At the DFT (r2SCAN) level, Ag4CaSr3 (Pm, no. 6) shows an Ag 4d electron count per atom (filled states) of 9.9 and an occupied Ag 4d band center relative to the Fermi level of -5.03 eV.